Compound; Case; Theory; Closest H···Ru contact, H of the molecule to Ru of the surface [Å]; h(Co) of the precursor above the uppermost heavy atom of the unperturbed layer [Å]; net Bader charge on the adsorbed molecule [e]
clean Ru(0001); "bis(cyclopentadienyl)cobalt adsorbed on a full inhibitor layer of aniline (bound by aniline → C6H6N* + ½ H2; 1.9 per nm²), A = 1.57 nm² per cell"; r2SCAN+rVV10; 2.77; 2.7; 0.24